First-principles data

According to RPBE+D4, diffusion of the interstitial H along the coincidence interface of Al-terminated θ-CuAl2(001) with two sheets of graphene (surface cell ratio 3:20, relative rotation 15°, residual graphene strain 3.5% / -0.4%) (remark: the same calculation in r2SCAN missed its lab check; an idealized interface; its electronic state is unsure; its dispersion energy is unsure; the path in the bulk is nearly flat, and its top is unsure) has a migration barrier along the easiest direction, referenced to bulk of 0.55 eV and a migration barrier in the easiest direction minus the bulk's, plus the segregation energy of 0.08 eV.